Task: estimate the r2SCAN+rVV10 result for BaAu₂F₁₂ (P1).
Answer: mean atoms-in-molecules (AIM) charge on Ba 1.78 e, mean atoms-in-molecules (AIM) charge on Au 2.19 e and mean atoms-in-molecules (AIM) charge on F -0.51 e

Q: What does DFT-r2SCAN give for Lu5Si3C (P63/mcm)?
A: The CIELAB lightness L* is 73, the CIELAB a* (+ red, − green) is -4, the colour coordinate b* is -3 and the CIELAB chroma C* is 5.

Task: estimate the DFT-r2SCAN result for CdO (P6₃/mmc).
Answer: minimum cadmium–oxygen bond distance d_min 2.23 angstrom

Q: What does r2SCAN shifted to the HSE06 gap+SOC give for AgBiF₄ (P4/mmm)?
A: The ordinary refractive index at 589 nm is 1.82 and the n (E ∥ c, λ = 589 nm) is 1.81.

Task: estimate the DFT-r2SCAN result for Ca₂MgSe₃ (Immm).
Answer: elastic stiffness constant C11 107 GPa, elastic stiffness constant C12 24.8 GPa, elastic stiffness constant C13 37.0 GPa, elastic stiffness constant C22 112 GPa, elastic stiffness constant C23 24.4 GPa and elastic stiffness constant C33 107 GPa

Q: What does r2SCAN+U give for Li₂UF₅ (Pmmn)?
A: The minimum lithium–fluorine bond distance d_min is 1.86 angstrom and the minimum uranium–fluorine bond distance d_min is 2.40 angstrom.

Q: What does DFT-r2SCAN give for Mg9InGa2 (P4/mmm)?
A: The calculated energy band gap is 0.00 eV.

Task: estimate the DFT-r2SCAN result for Rh₂NbIn (Fm3̄m).
Answer: average Bader volume of Rh 18.1 Å3, average Bader volume of Nb 13.5 Å3 and average Bader volume of In 15.2 Å3

Task: estimate the DFT-r2SCAN result for LuBiO₃ (R3c).
Answer: VB1–VB2 splitting 0.00 eV

Q: What does DFT-r2SCAN give for LaCu₆Al₆ (Immm)?
A: The shear modulus is 80.2 GPa, the elastic modulus (E) is 195 GPa, the Poisson's ratio is 0.22, the D_calc is 5.88 g/cm³, the K is 116 GPa and the Ranganathan–Ostoja-Starzewski anisotropy index is 0.16.

Task: estimate the r2SCAN shifted to the HSE06 gap+SOC result for UO₂(IO₃)₂ (P2₁/c).
Answer: optical absorption edge at 1 μm⁻¹ (direct transitions only) 3.96 eV, calculated energy difference ΔE (absorption onset minus band gap) 0.08 eV, optical absorption edge at 10 μm⁻¹ (direct transitions only) 4.56 eV, direct contribution to the absorption coefficient at 589 nm 0.00 per μm and ideal solar cell efficiency for a 0.5 μm thick absorber with direct absorption only 0.0 %

Task: estimate the r2SCAN+rVV10 result for C₉H₁₆N₃O₅P (P1̄).
Answer: ΔE_hull 174 meV/atom, cohesive energy E_c 4.59 eV per atom and D_calc 1.57 g/cm³

Q: What does r2SCAN+rVV10 shifted to the HSE06 gap give for Cd₂SbBr (I4̄2d)?
A: The calculated energy difference ΔE (absorption onset minus band gap) is 0.13 eV, the optical absorption edge at 10 μm⁻¹ (direct transitions only) is 2.42 eV, the direct contribution to the absorption coefficient at 589 nm is 6.9 per μm and the ideal solar cell efficiency for a 0.5 μm thick absorber with direct absorption only is 29.1 %.

Task: estimate the r2SCAN+rVV10 result for Ba₂GaSnN (P2₁/m).
Answer: barium 5d density of states at the Fermi energy per eV per barium atom 0.061, gallium 4s density of states at the Fermi energy per eV per gallium atom 0.001, gallium 4p density of states at the Fermi energy per eV per gallium atom 0.082, tin 5s density of states at the Fermi energy per eV per tin atom 0.001, tin 5p density of states at the Fermi energy per eV per tin atom 0.072 and nitrogen 2p density of states at the Fermi energy per eV per nitrogen atom 0.040

Task: estimate the DFT-r2SCAN result for Pd3Pt2Ag (P4/mmm).
Answer: Curie temperature 181 K, T_MFA 262 K, Curie–Weiss temperature 260 K and bandwidth of the spin-wave dispersion 519 meV

Q: What does DFT-r2SCAN give for La₂W₂C₃ (P2₁/c)?
A: The N(E_F) with SOC is 0.42 per eV per atom and the spin-orbit-corrected cohesive energy E_coh is 6.79 eV per atom.

Task: estimate the r2SCAN+rVV10 result for C₁₄H₁₄O₂S₂ (C2/c).
Answer: E_f -0.12 eV per atom

Q: What does DFT-r2SCAN give for Y₅Si₂B₈ (P4/mbm)?
A: The shear modulus is 106 GPa, the elastic modulus (E) is 249 GPa, the Poisson's ratio is 0.18, the D_calc is 4.59 g/cm³, the K is 126 GPa and the Ranganathan–Ostoja-Starzewski anisotropy index is 0.15.

Task: estimate the DFT-r2SCAN result for Ti₆RhAs₂ (P6̄2m) (remark: metallic, and in good metals electrons carry most of the heat).
Answer: ratio of bulk modulus to shear modulus 1.91, compressional wave velocity 6.40 km/s, speed of sound (transverse waves) 3.55 km/s, average sound velocity 3.96 km/s, Debye temperature T_D 467 K and κ_min 1.2 W m⁻¹ K⁻¹

Task: estimate the DFT-r2SCAN result for Rh₃ZnIn₂ (P4/mmm).
Answer: bulk modulus B_0 180 GPa

Task: estimate the DFT-r2SCAN result for Ta₇Mo (C2/m).
Answer: plasma frequency ω_p 6.43 eV, Fermi velocity v_F (rms) 5.27 ×10⁵ m/s, product of resistivity and mean free path 6.65 ×10⁻¹⁶ Ω m², minimum plasma energy ħω_p 5.46 eV, maximum Drude plasma frequency 7.60 eV and ρλ product along the best axis 4.75 ×10⁻¹⁶ Ω m²

Q: What does DFT-HSE06 give for EuAu₂(SO₄)₄ (C2/m)?
A: The calculated E_g^dir is 0.09 eV.

Task: estimate the DFT-r2SCAN result for ScVCu₄Al₂ (I4₁/amd).
Answer: atomic volume 13.8 Å³/atom

Q: What does r2SCAN shifted to the HSE06 gap give for SrAgSbS₃ (P2₁/m)?
A: The calculated energy difference ΔE (absorption onset minus band gap) is 0.56 eV, the optical absorption edge at 10 μm⁻¹ (direct transitions only) is 2.74 eV, the direct contribution to the absorption coefficient at 589 nm is 1.4 per μm and the ideal solar cell efficiency for a 0.5 μm thick absorber with direct absorption only is 17.4 %.

Q: What does DFT-r2SCAN give for La(TeO₃)Cl (Pnma)?
A: The number of electrons in occupied 5d states per La atom is 1.1, the DOS-weighted average of E − E_VBM over occupied La 5d states is -2.33 eV, the number of electrons in occupied 4f states per La atom is 0.2, the DOS-weighted average of E − E_VBM over occupied La 4f states is -1.49 eV, the number of electrons in occupied 5s states per Te atom is 1.3 and the DOS-weighted average of E − E_VBM over occupied Te 5s states is -7.51 eV.

Q: What does DFT-r2SCAN give for LaAgAl₂Si (Imm2)?
A: The interband ε_2 averaged over 800–2500 nm is 39.

Task: estimate the r2SCAN+rVV10 shifted to the HSE06 gap result for C₄H₄CoN₂O₁₀V₄ (P2₁/m).
Answer: zero-frequency electronic refractive index 2.41, high-frequency relative permittivity 5.78, long-wavelength birefringence 0.660, birefringence at 589 nm 0.577, optical absorption edge at 1 μm⁻¹ (direct transitions only) 1.64 eV and calculated energy difference ΔE (absorption onset minus band gap) 0.05 eV

Task: estimate the DFT-r2SCAN result for NiRh₃Pt₁₂ (P4/mmm).
Answer: worst-axis ρ_0λ 8.23 ×10⁻¹⁶ Ω m² and current spin polarization -3 %

Task: estimate the DFT-r2SCAN result for Mg₂Ni₃Sb (R3̄m).
Answer: real dielectric function ε_1(633 nm) -6.9 and absorptive part ε_2 of the complex permittivity for 633 nm light 14

Q: What does DFT-r2SCAN give for CaLaRhPd (Amm2)?
A: The shear modulus is 24.3 GPa, the elastic modulus (E) is 64.9 GPa, the Poisson's ratio is 0.34, the D_calc is 6.88 g/cm³, the K is 66.6 GPa and the Ranganathan–Ostoja-Starzewski anisotropy index is 0.20.

Q: What does DFT-r2SCAN give for SrCuSn₄ (P2₁/m)?
A: The E_f is -0.23 eV per atom.

Q: What does DFT-r2SCAN give for CsTlPdF₆ (Imma)?
A: The magnetic moment per atom is 0.00 μ_B/atom.